Calculated properties

When Cr2InC (R3m) is calculated with DFT (r2SCAN), the volume is 12.3 Å³/atom.
We ran DFT (PBEsol) on InGa3PNSb2 (Pmm2) and found that its volume is 22.4 Å³/atom.